- beta-Si3N4 (10-10) (clean surface), surface Si atom (bonded to 3 N, and to O of the adsorbate; 0.3 Å above the adsorbate-free surface's top heavy atom) beside intact adsorbed EtOH, adsorbed at a surface density of 0.76 × 10¹⁴ per cm²: PBEsol ΔSCF on r2SCAN+rVV10 geometries (remark: its lab check passed, but had no case like this; a bond of the surface opens) core-level Si 2p3/2 binding energy (from the vacuum level of the adsorbate-free surface, calibrated to one measured line) 108.24 eV, core-level Si 2p3/2 binding-energy shift (relative to the substrate's own line) 0.97 eV